1. SiH4 adsorbed on α-cristobalite SiO2(101) with 4.9 Si-CH3 per nm², coverage 0.61 per nm², intact: HSE06-D3//r2SCAN+rVV10 (remark: not checked against measurements) binding energy to the surface (negative if bound) -0.22 eV
2. H2O adsorbed on fluorinated monoclinic HfO2(-111), with 18.3 F per nm², coverage 0.76 per nm², intact: RPA@PBEsol//r2SCAN+rVV10 (remark: not checked against measurements; the surface is metastable, as it has a lower form; a bond of the surface opens) binding energy to the surface (negative if bound) -1.07 eV
3. Zr(NEtMe)4 adsorbed on Si(100)-(2×1), with one OH and one H on each dimer, and every OH on the same side of the row, coverage 0.42 per nm², intact: ωB97M-V//r2SCAN+rVV10 (remark: not checked against measurements; at best metastable, as a reacted form is lower in r2SCAN+rVV10) binding energy to the surface (negative if bound) -1.10 eV
4. H2O adsorbed on Ru(0001) precovered with 1.9 (EtCp) per nm², 1.59 nm² cell: r2SCAN+rVV10//rev-vdW-DF2 (remark: the same calculation in rev-vdW-DF2 missed its lab check on clean surfaces) ΔE_ads (negative for stable adsorption) -0.60 eV